Simulation summary

methylated amorphous SiO2 with 2.8 Si-CH3/nm² and 1.4 OH/nm² (model of SiOCH), tricarbonyl(trimethylenemethane)ruthenium adsorbed, 1.45 nm² surface unit cell
functional: HSE06-D3(BJ)//r²SCAN+rVV10
remark: not checked against measurements; one patch of a glass that a learned potential made; the slab may have a lower form
molecular adsorption energy (negative if bound): -0.70 eV

amorphous TiO2 with 4.1 OH per nm², MoCl5 adsorbed on a full inhibitor layer of acetylacetone (enol) (bound by Hacac + OH* → C5H7O2* + H2O; 2.0 per nm²), 1.46 nm² cell, gas at 10 Pa
functional: transition-state theory on HSE06-D3(BJ)//r²SCAN+rVV10
remark: not checked against measurements; one patch of a glass that a learned potential made; with estimated vibrations
log10 of the equilibrium fractional coverage by the intact molecule, ignoring reactions (400 °C): -5.0

InCl3 on clean W(110), coverage 0.88 per nm², reacted: split into In (on W) and 3 × Cl (on W), 3 In-Cl bonds opened
functional: r²SCAN+rVV10
shortest bond from adsorbate In to surface W: 2.80 Å
shortest bond from adsorbate Cl to surface W: 2.48 Å

the gas-phase dissociation RuOCl4⁻ → RuCl4 + O⁻
functional: ωB97M-V//ωB97X-D3(BJ)
remark: not checked against measurements; unsure, as CCSD(T) disagrees; a ground state's spin is unsure
dissociation energy at 0 K: 6.14 eV

Cl adsorbed on clean Ni(111), coverage 6.4 nm⁻², removal of one surface atom as Ni(g), surface unit cell of 0.62 nm²
functional: rev-vdW-DF2//r²SCAN+rVV10
remark: not checked against measurements; an upper bound; its electronic state is in doubt
removal energy (at the easiest site found, with any ligands taken from the surface): 5.50 eV

asymmetric Σ75 grain boundary (3 -4 0)/(2 -11 10) (52.2°) of Cu (fcc) with C at the interface, minimum-energy arrangement found, solute density 4.17 atoms nm⁻²
functional: DFT-r2SCAN
remark: the solute changed the boundary's structure; a lower structure may exist
shortest C-Cu distance: 1.97 Å
mean Bader charge of the C solute atoms: -0.66 e
mean Voronoi volume of the C solute atoms: 7.7 Å³

bilayer of MoSSe (Se-Mo-S from the bottom) on MoSe2 in AbA AcA stacking, stacking written from the bottom layer up, anion sites capitalized, lattice mismatch fully accommodated by strain
functional: HSE06-D3(BJ) on r²SCAN+rVV10 geometries
remark: not checked against measurements; sensitive to the layer spacing, which this method didn't relax
energy relative to AbA BaB stacking: 130.09 meV per unit cell

Ti + Sb system (two neutral atoms in free space), lowest electronic state found, unrestricted calculation
functional: scalar-relativistic r²SCAN
remark: spin-contaminated, so the true ground state's may differ
net number of unpaired spins (0.3 Å apart): 1
net number of unpaired spins (2.2 Å apart): 1
net number of unpaired spins (2.4 Å apart): 1

clean TiN(100) slab versus an a-Si3N4 slab with mixed termination (4.3 NH2 + 4.3 NH per nm²), initial uptake of (benzene)(1,3-cyclohexadiene)ruthenium after the inhibitor aniline (100 Pa; a layer with a one-molecule gap in each cell wherever it stays), P_prec = 10 Pa
functional: transition-state theory on r²SCAN+rVV10 (no better than guessing on published processes)
remark: this method missed its lab check on sticking probabilities; first steps on ideal surfaces, not a film's selectivity; one patch of a glass that a learned potential made; the limits are for a further step that takes 1 s or no time; the slab has a lower form; this approach missed its lab check on selectivity; uptake on Si3N4 may be too low; uptake on TiN(100) is rough
lower limit of log10 of the uptake rate on TiN(100) over that on Si3N4 (150 °C): -10.7
lower limit of log10 of the uptake rate on TiN(100) over that on Si3N4 (250 °C): -8.7
lower limit of log10 of the uptake rate on TiN(100) over that on Si3N4 (350 °C): -7.3
upper limit of log10 of the uptake rate on TiN(100) over that on Si3N4 (150 °C): -6.0
upper limit of log10 of the uptake rate on TiN(100) over that on Si3N4 (250 °C): -2.1
upper limit of log10 of the uptake rate on TiN(100) over that on Si3N4 (350 °C): 0.3

amorphous In-Ga-Zn oxide (In:Ga:Zn = 1:3:2), Ga atom (bonded to 4 O at 1.80 to 1.87 Å), defect-free, quenched sample 4
functional: LAK on r²SCAN geometries
remark: such values missed their lab check; a learned potential made the glass
quadrupole coupling C_Q of ⁷¹Ga: -10.8 MHz

gas-phase reaction SeH(iBu) → SeH2 + Me2C=CH2
functional: ωB97M-V//PBE0-D3(BJ) in PySCF
remark: not checked against measurements
reaction enthalpy at 298 K: 67.4 kJ/mol

aqueous [Ru(NH2OH)(OH)(H2O)4]²⁺, octahedral, doublet, ligand bound by 1 amine N, protonated at O on N; ligand, in any protonation state: hydroxylamine
functional: ωB97M-V/SMD//B3LYP-D4 with no outer waters
HOMO energy: -9.710 eV
LUMO energy (may be a diffuse state): -0.787 eV
continuum solvation energy: -956.7 kJ/mol
dipole moment (about the center of mass): 9.40 D